Computed values

Calculations on rock-salt LaN (+3% biaxial strain in the (001) plane, other dimensions held) with PBEsol+SOC yield an E_strain of 27.34 meV per atom and an average of the two in-plane principal stresses (tension taken as positive) of 7.652 GPa.
With MEAM (force field), we obtain for Al4Ni3Co [Im-3m, no. 229] (-0.5% biaxial strain in the (001) plane) an E_strain of -0.157 meV per atom and an average of the two in-plane principal stresses (tension taken as positive) of 0.398 GPa.
Calculations on Si2C3 [I-4m2, no. 119] (-1.2% uniaxial strain along [001]) with DFT (PBEsol) yield an E_strain of 1.839 meV per atom and a uniaxial stress (tension positive) of -4.989 GPa.
With DFT (PBE), we obtain for Cs4PbSnSe6 [Cm] (+1% biaxial strain in the (001) plane) an E_strain of 0.410 meV per atom and an average of the two in-plane principal stresses (tension taken as positive) of 0.178 GPa.
With PET-OMat-S (machine-learned potential), we obtain for NiFeB2 [I-4m2, no. 119] (+2.4% biaxial strain in the (100) plane) an E_strain of 11.55 meV per atom and an average of the two in-plane principal stresses (tension taken as positive) of 9.370 GPa.
With GFN1-xTB (tight binding), we obtain for Ge5Si11 [Pm, no. 6] (-1% biaxial strain in the (001) plane) an E_strain of 2.464 meV per atom and an average of the two in-plane principal stresses (tension taken as positive) of -1.769 GPa.
Calculations on gray selenium (Se) (-3.6% biaxial strain in the (10-10) plane, other dimensions held) with PBE+D3(BJ) yield an E_strain of 21.61 meV per atom and an average of the two in-plane principal stresses (tension taken as positive) of -4.255 GPa.
With PET-OMAD-S (machine-learned potential), we obtain for NiSnAs2 [R3m] (-1% uniaxial strain along [11-20]) an E_strain of 0.301 meV per atom and a uniaxial stress (tension positive) of -0.455 GPa.
With Tersoff (force field), we obtain for 8H-SiC (-1.6% uniaxial strain along [1-100]) an E_strain of 4.114 meV per atom and a uniaxial stress (tension positive) of -8.181 GPa.
Calculations on Sb4SeTe5 [C2/m, no. 12] (-0.5% uniaxial strain along [100]) with DFT-LDA yield an E_strain of 0.102 meV per atom and a uniaxial stress (tension positive) of -0.199 GPa.
With DFT (PBEsol), we obtain for PbSnSeTe [P4/mmm] (+1% uniaxial strain along [110]) an E_strain of 1.172 meV per atom and a uniaxial stress (tension positive) of 1.247 GPa.
With DFT (PBE), we obtain for CuBiTeSe [Pmc21] (+1% biaxial strain in the (100) plane) an E_strain of 0.654 meV per atom and an average of the two in-plane principal stresses (tension taken as positive) of 0.409 GPa.
Calculations on marcasite-type OsSb2 (+1% uniaxial strain along [100]) with DFT (PBEsol) yield an E_strain of 1.399 meV per atom and a uniaxial stress (tension positive) of 2.113 GPa.
Calculations on GaP [R-3m, no. 166] (-1% biaxial strain in the (11-20) plane) with GFN1-xTB (tight binding) yield an E_strain of 1.954 meV per atom and an average of the two in-plane principal stresses (tension taken as positive) of -1.364 GPa.
With MACE-MPA-0 (machine-learned potential), we obtain for hcp Zr (+1% biaxial strain in the (10-10) plane) an E_strain of 2.116 meV per atom and an average of the two in-plane principal stresses (tension taken as positive) of 1.441 GPa.
With DFT (PBEsol), we obtain for NbZrHf2O8 [Pmm2, no. 25] (-2% biaxial strain in the (001) plane) (remark: doubtful) an E_strain of 17.31 meV per atom.
Calculations on Pt [Fm-3m] (+0.8% biaxial strain in the (001) plane) with MEAM (force field) yield an E_strain of 1.441 meV per atom and an average of the two in-plane principal stresses (tension taken as positive) of 1.877 GPa.
Calculations on Al3P2As [Pmm2, no. 25] (+2.4% shear strain between [001] and [100]) with GFN1-xTB (tight binding) yield an E_strain of 1.759 meV per atom and a τ_shear of 1.094 GPa.
Calculations on In2O3 [C2/m] (-1% biaxial strain in the (100) plane) with DFT (r2SCAN) yield an E_strain of 2.425 meV per atom and an average of the two in-plane principal stresses (tension taken as positive) of -2.707 GPa.
With MACE-MPA-0 (machine-learned potential), we obtain for Ti3Hf2CN4 [R3m, no. 160] (-3% biaxial strain in the (0001) plane, other dimensions held) an E_strain of 41.43 meV per atom and an average of the two in-plane principal stresses (tension taken as positive) of -22.34 GPa.
Calculations on Ge3N4 [P31c, no. 159] (+1% biaxial strain in the (10-10) plane) with DFT (PBEsol) yield an E_strain of 2.553 meV per atom and an average of the two in-plane principal stresses (tension taken as positive) of 3.239 GPa.
With CHGNet 0.3.0 (machine-learned potential), we obtain for CsCl-type AlFe (-1.2% biaxial strain in the (001) plane) an E_strain of 1.653 meV per atom and an average of the two in-plane principal stresses (tension taken as positive) of -1.836 GPa.
With PBE+D3, we obtain for tetragonal AgI [P4/nmm, no. 129] (+3% biaxial strain in the (001) plane, other dimensions held) an E_strain of 6.040 meV per atom and an average of the two in-plane principal stresses (tension taken as positive) of 0.914 GPa.
Calculations on Sb2SSeI2 [Pmn21] (+5.4% shear strain between [100] and [001]) with PBE+D3(BJ) yield an E_strain of 5.937 meV per atom and a τ_shear of 1.159 GPa.